Computed values

Task: estimate the r²SCAN ΔSCF on r²SCAN+rVV10 geometries result for a surface Si atom (bonded to 3 Si, and to Al of the adsorbate; 0.1 Å above the adsorbate-free surface's top heavy atom) beside the adsorbed product of the step Si-H* + AlEt3 → Si-AlEt2* + C2H6 on hydrogen-passivated Si(100)-2×1 surface with a single H on every dimer atom (θ = 0.85 nm⁻²) (remark: its lab check passed, but had no case like this; the product may have lower forms).
Answer: Si 2p3/2 core-electron binding energy (CEBE) from the adsorbate-free substrate's vacuum level on a scale anchored to one measured line 103.65 eV, ΔBE(Si 2p3/2) vs. the substrate peak -0.20 eV, initial-state component of the Si 2p3/2 binding energy shift with respect to the substrate line -0.29 eV and Si 2p3/2 XPS shift due to final-state effects, measured from the substrate's own peak 0.09 eV